At the DFT (PBE) level, uranyl dichloride (Pnma, No. 62) shows a density ρ of 4.99 g/cm³, an energy above the convex hull of competing phases of -42 meV atom⁻¹ and an energy of cohesion of 5.48 eV per atom. Experiment gives it a density of 5.43 g/cm³.
At the DFT (PBE) level, Cs2ThBr6 (Fm-3m, No. 225) shows a density ρ of 4.18 g/cm³, an energy above the convex hull of competing phases of -82 meV atom⁻¹ and an energy of cohesion of 3.64 eV per atom.
At the r²SCAN+rVV10 level, Li2Pb2S3 (C2/c) shows a density ρ of 5.33 g/cm³, an energy above the convex hull of competing phases of 113 meV atom⁻¹ and an energy of cohesion of 3.59 eV per atom.
According to r²SCAN+rVV10, mercurous oxide (P3121, No. 152) has a density ρ of 12.36 g/cm³, an energy above the convex hull of competing phases of 8 meV atom⁻¹ and an energy of cohesion of 1.74 eV per atom.
At the DFT (PBE) level, TlAuPSe3 (C2/m, No. 12) shows a density ρ of 6.54 g/cm³, an energy above the convex hull of competing phases of 4 meV atom⁻¹ and an energy of cohesion of 2.95 eV per atom.
According to DFT (PBE), SrLaRh (Pnma, No. 62) has a density ρ of 6.05 g/cm³, an energy above the convex hull of competing phases of 51 meV atom⁻¹, an energy of cohesion of 4.28 eV per atom and a total density of states (TDOS) at E_F of 0.46 per eV per atom.
According to r2SCAN meta-GGA, LiMn2AgAs2 (P4222, No. 93) has a density ρ of 5.51 g/cm³, an energy above the convex hull of competing phases of 42 meV atom⁻¹ and an energy of cohesion of 3.21 eV per atom.
According to DFT (PBE), LiGe2N3 (Cmc21) has a density ρ of 4.71 g/cm³, an energy above the convex hull of competing phases of -128 meV atom⁻¹ and an energy of cohesion of 4.45 eV per atom.